DFT results

At the r2SCAN meta-GGA level, MgZr<sub>2</sub>Mn [P4/mmm] shows an orbital-resolved DOS at E<sub>F</sub> for Zr 4d (eV⁻¹ per Zr atom) of 0.82 and an orbital-resolved DOS at E<sub>F</sub> for Mn 3d (eV⁻¹ per Mn atom) of 0.26.
At the r2SCAN+rVV10 level, Cs<sub>2</sub>Pd<sub>2</sub>NpTe<sub>4</sub> [C2/m] shows an orbital-resolved DOS at E<sub>F</sub> for Pd 4d (eV⁻¹ per Pd atom) of 0.68, an orbital-resolved DOS at E<sub>F</sub> for Np 6d (eV⁻¹ per Np atom) of 0.14, an orbital-resolved DOS at E<sub>F</sub> for Np 5f (eV⁻¹ per Np atom) of 0.77, an orbital-resolved DOS at E<sub>F</sub> for Te 5s (eV⁻¹ per Te atom) of 0.016 and an orbital-resolved DOS at E<sub>F</sub> for Te 5p (eV⁻¹ per Te atom) of 0.56.
According to r2SCAN meta-GGA, LuCu<sub>4</sub>Al [Cmmm] has an orbital-resolved DOS at E<sub>F</sub> for Lu 5d (eV⁻¹ per Lu atom) of 0.82, an orbital-resolved DOS at E<sub>F</sub> for Lu 4f (eV⁻¹ per Lu atom) of 0.002, an orbital-resolved DOS at E<sub>F</sub> for Cu 3d (eV⁻¹ per Cu atom) of 0.12 and an orbital-resolved DOS at E<sub>F</sub> for Al 3p (eV⁻¹ per Al atom) of 0.58.
According to r2SCAN meta-GGA, Ba<sub>3</sub>Pt<sub>2</sub>O<sub>7</sub> [Cc] has an orbital-resolved DOS at E<sub>F</sub> for Ba 5d (eV⁻¹ per Ba atom) of 0.037, an orbital-resolved DOS at E<sub>F</sub> for Pt 5d (eV⁻¹ per Pt atom) of 0.53 and an orbital-resolved DOS at E<sub>F</sub> for O 2p (eV⁻¹ per O atom) of 0.21.